Relaxed structures from a DFT study of an O vacancy near the interface of amorphous HfO2 on amorphous SiO2 (model 2)

They can include metastable forms and reference structures, such as a clean host or a free molecule. Learned potentials proposed many of the starting structures, and made any amorphous part.

A reaction's end (H2Hf40O150Si35), relaxed in HSE06:
227
Lattice="11 0 0 0 11 0 0 0 24.807" pbc="T T T"
O 3.155 1.662 -0.001
Hf 7.762 1.763 0.308
O 4.988 9.364 0.418
O 2.465 9.884 0.435
O 7.275 8.033 0.462
Hf 1.441 0.716 0.661
O 0.771 7.68 0.697
O 8.771 3.321 1.017
Hf 6.666 4.503 1.075
O 5.352 6.154 1.143
Hf 8.645 9.261 1.276
O 4.563 3.836 1.417
Hf 10.577 4.193 1.461
Hf 4.557 1.858 1.604
O 0.332 2.197 1.624
Hf 3.393 5.538 1.619
O 8.25 0.212 1.712
Hf 5.435 8.02 1.816
O 3.411 7.744 1.948
O 6.555 2.295 1.962
O 1.59 4.482 2.138
Hf 1.594 8.688 2.151
O 0.698 10.645 2.221
O 9.901 8.508 2.501
O 2.788 1.232 2.573
O 7.417 5.24 2.667
O 6.855 9.206 2.824
O 5.156 0.327 2.888
O 10.286 5.467 2.985
Hf 7.104 0.335 3.367
Hf 0.704 1.371 3.522
O 1.179 7.231 3.553
O 3.286 5.647 3.659
O 5.452 7.179 3.9
Hf 1.288 5.149 4.006
Hf 10.149 7.29 4.023
O 2.334 9.624 4.153
Hf 3.658 0.181 4.293
O 0.045 3.173 4.348
Hf 7.209 5.5 4.554
O 7.571 1.754 4.688
O 10.235 0.742 4.758
O 8.274 7.267 4.795
O 7.937 10.11 4.896
O 2.022 1.303 5.029
O 5.528 4.409 5.003
Hf 6.506 8.575 4.993
O 4.489 1.874 5.074
O 5.03 9.988 5.22
O 10.769 8.87 5.254
O 8.122 4.032 5.422
Hf 4.28 5.988 5.408
O 0.014 5.962 5.476
Hf 9.474 2.565 5.643
O 2.455 4.509 5.628
Hf 6.209 2.658 5.967
Hf 1.703 8.954 5.957
O 6.293 6.649 6.126
Hf 9.516 10.34 6.119
Hf 2.938 2.71 6.215
O 3.088 7.478 6.197
O 2.876 10.396 6.853
O 6.396 8.907 7.018
O 6.08 0.897 7.055
O 8.954 1.059 7.075
O 10.065 3.767 7.193
O 4.562 3.123 7.263
Hf 0.113 5.529 7.376
O 0.376 10.106 7.45
O 8.988 8.898 7.526
Hf 4.93 10.23 7.516
O 4.413 5.672 7.628
Hf 7.517 7.333 7.747
O 1.03 7.508 7.724
O 1.871 2.144 7.775
O 7.171 3.245 7.77
O 9.403 6.389 8.008
O 1.884 5.003 8.231
Hf 3.016 6.842 8.326
Hf 1.775 0.178 8.646
Hf 7.327 1.233 8.733
Hf 10.558 8.576 8.745
Hf 5.366 4.117 8.82
O 7.027 5.521 8.795
O 3.986 8.621 8.758
Hf 8.755 4.278 8.908
O 3.658 0.509 9.116
O 6.142 10.55 9.104
Hf 1.538 3.39 9.478
O 10.756 4.582 9.461
O 7.218 8.048 9.514
O 8.889 2.4 9.63
O 5.903 2.33 9.73
O 0.621 1.519 9.795
O 3.522 3.387 10.039
O 1.705 9.506 9.982
O 10.273 9.996 10.178
O 8.082 0.134 10.384
O 2.96 6.754 10.379
O 10.77 7.399 10.397
O 5.193 5.308 10.473
O 8.685 5.367 10.744
Hf 9.893 0.966 10.831
Hf 3.537 8.717 10.805
Hf 6.612 9.59 10.802
Hf 4.441 1.357 10.864
Hf 6.848 6.451 10.919
O 1.525 4.496 11.228
O 5.36 7.951 11.228
O 4.671 10.327 11.233
Hf 10.66 5.406 11.361
Hf 3.498 5.015 11.613
Hf 0.284 8.948 11.717
O 7.927 8.066 11.83
O 10.049 3.395 11.93
O 2.806 1.44 12.036
O 6.008 1.263 12.145
O 0.376 0.318 12.221
O 2.167 9.032 12.621
O 8.709 1.361 12.691
O 4.781 3.911 12.743
O 0.37 6.944 12.732
O 6.533 5.881 12.793
O 7.307 10.157 12.884
O 7.506 3.531 12.979
O 9.855 9.293 13.048
Si 7.181 0.79 13.061
Si 1.652 0.947 13.059
Si 8.992 2.975 13.058
O 2.83 6.024 13.235
Si 8.333 8.855 13.156
Si 6.181 4.431 13.359
O 0.556 4.778 13.817
Si 1.36 6.206 13.83
O 1.184 2.196 14.002
Si 2.243 9.882 14.073
O 9.706 3.121 14.494
O 7.941 8.162 14.532
O 6.955 1.128 14.606
Si 0.305 3.387 14.64
O 3.668 9.42 14.687
O 6.166 4.389 14.977
O 1.081 9.414 15.169
O 1.321 6.871 15.319
O 8.345 5.815 15.685
O 5.956 10.002 15.792
H 10.998 10.953 15.849
Si 6.153 0.586 15.88
Si 8.486 7.43 15.86
O 4.665 1.231 16.032
Si 4.583 9.167 15.982
O 10.539 0.754 16.114
O 0.702 3.78 16.148
O 10.007 7.892 16.053
Si 0.599 8.121 16.068
Si 7.147 4.818 16.171
O 5.035 7.64 16.201
O 7.738 3.523 16.924
H 10.513 0.738 17.073
O 2.699 2.497 17.123
O 7.531 7.841 17.107
O 6.991 1.003 17.189
O 6.242 5.582 17.266
O 3.787 9.618 17.306
Si 4.151 1.909 17.423
Si 6.065 7.163 17.366
Si 1.373 3.308 17.517
O 0.944 8.336 17.643
Si 6.902 2.49 17.831
O 5.329 2.922 17.88
O 0.242 2.483 18.358
O 1.865 4.497 18.518
O 3.995 0.847 18.63
O 5.468 7.506 18.797
Si 3.607 10.297 18.756
Si 0.846 9.095 19.09
O 2.083 10.11 19.196
O 10.553 10.069 19.235
O 7.527 2.393 19.287
O 9.672 4.282 19.587
Si 10.646 2.986 19.783
O 4.533 9.652 19.896
Si 2.069 4.408 20.132
Si 5.194 8.224 20.198
O 8.186 10.921 20.156
Si 8.188 1.502 20.439
O 0.835 8.1 20.366
O 9.775 1.859 20.516
O 3.532 3.868 20.538
O 7.88 6.182 20.467
O 9.053 8.46 20.454
Si 9.486 9.996 20.455
O 0.928 3.384 20.691
Si 9.098 5.169 20.816
O 1.863 5.836 20.8
O 6.559 8.467 20.994
O 4.279 7.277 21.117
Si 7.913 7.637 21.198
O 10.305 6.091 21.297
Si 0.725 6.825 21.36
O 5.973 4.121 21.619
O 7.369 1.896 21.767
Si 4.396 3.949 21.899
O 10.072 10.352 21.913
O 8.572 4.199 22
Si 7.215 3.403 22.363
O 4.238 2.473 22.61
O 3.951 5.277 22.733
Si 4.322 6.88 22.689
O 8.226 7.523 22.785
O 0.943 7.111 22.924
O 3.915 10.74 23.19
O 5.797 6.988 23.3
O 3.496 8.082 23.437
Si 10.01 10.808 23.459
Si 4.266 1.252 23.653
O 8.858 0.896 23.765
O 0.423 0.477 23.852
O 6.914 3.247 23.945
Si 7.254 7.012 23.973
Si 3.719 9.471 24.254
Si 0.993 6.492 24.437
O 9.666 9.589 24.474
O 7.665 5.613 24.577
O 5.557 1.196 24.666
O 10.911 5.298 24.703
O 2.447 5.862 24.753

A reaction's end (H2Hf40O150Si35), relaxed in HSE06:
227
Lattice="11 0 0 0 11 0 0 0 24.807" pbc="T T T"
Hf 7.76 1.772 0.296
O 4.982 9.368 0.433
O 2.456 9.891 0.448
O 7.266 8.012 0.492
Hf 1.427 0.727 0.673
O 0.78 7.679 0.69
O 8.759 3.325 1.034
Hf 6.655 4.49 1.107
O 5.342 6.152 1.179
Hf 8.631 9.267 1.284
O 4.545 3.836 1.445
Hf 10.56 4.205 1.504
Hf 4.543 1.859 1.601
O 0.323 2.215 1.639
O 8.242 0.223 1.706
Hf 3.385 5.541 1.659
Hf 5.426 8.027 1.835
O 6.545 2.309 1.953
O 3.4 7.753 1.964
O 1.572 4.502 2.18
Hf 1.58 8.701 2.154
O 0.683 10.662 2.231
O 9.905 8.523 2.5
O 2.774 1.244 2.575
O 7.416 5.272 2.667
O 6.85 9.231 2.83
O 5.149 0.351 2.902
O 10.269 5.496 3.023
Hf 7.101 0.368 3.364
Hf 0.696 1.397 3.534
O 1.171 7.261 3.572
O 3.269 5.671 3.697
O 5.441 7.218 3.917
Hf 1.272 5.18 4.047
Hf 10.144 7.323 4.044
O 2.315 9.66 4.16
Hf 3.64 0.216 4.303
O 0.029 3.208 4.358
Hf 7.206 5.55 4.551
O 7.582 1.794 4.674
O 10.228 0.784 4.774
O 8.268 7.318 4.806
O 7.923 10.153 4.906
O 2.012 1.356 5.041
O 5.527 4.462 4.982
Hf 6.493 8.62 5.009
O 4.479 1.916 5.067
O 5.008 10.021 5.231
O 10.751 8.912 5.269
O 8.12 4.078 5.398
Hf 4.279 6.035 5.429
O 0.017 6.017 5.52
Hf 9.462 2.617 5.65
O 2.427 4.55 5.678
Hf 6.208 2.711 5.945
Hf 1.688 8.984 5.968
O 6.302 6.686 6.134
Hf 9.507 10.383 6.126
Hf 2.946 2.754 6.234
O 3.082 7.523 6.216
O 2.842 10.44 6.84
O 6.069 0.942 7.021
O 6.362 8.935 7.032
O 8.942 1.105 7.086
O 4.591 3.214 7.223
O 10.028 3.845 7.207
Hf 0.135 5.57 7.429
O 8.941 8.978 7.533
O 0.362 10.123 7.484
Hf 4.898 10.29 7.508
O 4.423 5.755 7.628
O 7.187 3.285 7.74
O 1.927 2.215 7.829
Hf 7.52 7.389 7.75
O 1.044 7.576 7.759
O 9.474 6.543 8.074
O 1.881 5.087 8.306
Hf 3.005 6.897 8.356
Hf 1.747 0.223 8.642
Hf 7.328 1.264 8.675
Hf 5.372 4.235 8.781
O 7.089 5.577 8.777
Hf 10.5 8.567 8.754
O 3.964 8.7 8.79
Hf 8.768 4.296 8.934
O 3.695 0.579 9.01
O 6.138 10.6 9.075
O 10.756 4.583 9.495
O 7.219 8.097 9.527
O 0.411 1.527 9.594
Hf 1.564 3.377 9.575
O 5.886 2.378 9.67
O 8.798 2.451 9.659
O 3.626 3.659 9.883
O 1.759 9.677 10.097
O 10.266 9.999 10.188
O 8.07 0.159 10.345
O 5.247 5.456 10.444
O 2.972 6.865 10.417
O 10.821 7.443 10.441
Hf 4.441 1.482 10.714
Hf 9.855 1.004 10.789
O 8.705 5.42 10.782
Hf 3.555 8.817 10.83
Hf 6.609 9.65 10.775
Hf 6.899 6.515 10.953
O 2.401 2.021 11.156
O 1.554 4.641 11.215
O 4.651 10.459 11.175
O 5.378 8.056 11.286
Hf 10.687 5.491 11.386
Hf 3.538 5.124 11.558
Hf 0.309 9.056 11.754
O 10.035 3.365 11.9
O 7.97 8.103 11.854
O 0.438 0.47 12.146
O 5.952 1.346 12.121
Si 1.748 1.36 12.518
O 4.797 3.911 12.64
O 8.641 1.367 12.683
O 6.513 5.897 12.807
O 0.437 7.102 12.774
O 2.135 9.258 12.762
H 2.986 0.65 12.859
O 7.252 10.178 12.865
Si 7.106 0.816 13.032
O 9.836 9.47 13.019
Si 9.005 2.953 13.059
O 7.541 3.576 13.127
Si 8.348 8.927 13.166
O 2.83 6.006 13.254
Si 6.15 4.443 13.358
O 1.383 2.488 13.631
O 0.388 4.909 13.671
Si 1.366 6.245 13.83
Si 0.389 3.462 14.441
Si 2.219 9.585 14.379
O 9.842 2.975 14.451
O 6.85 1.059 14.593
O 8.049 8.204 14.562
O 3.569 8.82 14.808
O 2.227 0.123 14.867
H 3.063 0.583 15.017
O 5.974 4.403 14.975
O 0.895 9.094 15.173
O 1.347 6.652 15.409
O 8.201 5.715 15.563
O 5.846 9.835 15.656
Si 6.055 0.414 15.821
Si 8.454 7.301 15.84
O 0.885 3.777 15.936
O 4.564 1.074 15.981
Si 4.592 8.874 16.034
Si 7.058 4.696 16.127
O 9.992 7.541 16.158
Si 0.554 7.864 16.161
O 5.117 7.396 16.324
O 7.663 3.316 16.713
O 6.882 0.811 17.144
O 2.656 2.378 17.112
O 7.566 7.709 17.137
O 3.853 9.438 17.343
Si 4.101 1.785 17.39
Si 1.393 3.325 17.389
O 6.352 5.398 17.402
Si 6.153 6.981 17.497
Si 6.859 2.337 17.713
O 0.926 8.157 17.714
O 5.294 2.8 17.776
O 0.142 2.608 18.144
O 1.934 4.484 18.404
O 3.99 0.727 18.595
Si 3.619 10.176 18.754
O 5.565 7.386 18.909
Si 0.838 9.006 19.108
O 7.505 2.31 19.158
O 2.092 10.003 19.166
O 10.56 9.997 19.233
O 9.616 4.309 19.525
Si 10.6 3.009 19.621
O 4.55 9.575 19.909
Si 2.078 4.375 20.031
O 8.195 10.882 20.116
Si 8.187 1.471 20.342
Si 5.22 8.166 20.262
O 9.768 1.854 20.354
O 0.833 8.072 20.425
O 0.913 3.345 20.512
O 3.522 3.837 20.506
O 7.869 6.186 20.499
O 9.06 8.442 20.516
Si 9.498 9.975 20.455
O 1.845 5.787 20.726
Si 9.082 5.156 20.802
O 6.559 8.459 21.084
O 4.271 7.239 21.163
O 10.307 6.039 21.305
Si 7.918 7.626 21.257
Si 0.733 6.761 21.361
O 5.955 4.089 21.593
O 7.378 1.882 21.671
Si 4.377 3.92 21.878
O 10.076 10.387 21.901
O 8.566 4.165 21.967
Si 7.208 3.366 22.318
O 4.219 2.444 22.588
O 3.928 5.235 22.734
Si 4.306 6.84 22.733
O 8.231 7.489 22.838
O 0.98 7.024 22.922
O 3.903 10.723 23.199
O 5.785 6.938 23.339
O 3.494 8.059 23.474
Si 9.995 10.822 23.453
O 8.847 0.919 23.741
Si 4.252 1.239 23.652
O 0.407 0.48 23.868
O 6.92 3.216 23.902
Si 7.243 6.981 24.012
Si 3.71 9.462 24.272
Si 1.004 6.466 24.456
O 9.629 9.605 24.465
O 7.658 5.58 24.606
O 5.543 1.196 24.665
O 10.909 5.288 24.739
O 3.142 1.662 24.803
O 2.456 5.838 24.782
